DFT results

K6Mn7Sb3O18 [P-1], gap: HSE06, wavelength: 589, thickness: 500 by r²SCAN+U with independent particles and HSE06's gap, where absorption reaches 1 per μm → photon energy at which the absorption coefficient reaches 1 μm⁻¹ 2.04 eV
RuReBr6 [P-31m] by r²SCAN+rVV10 → volume 27.2 A^3/atom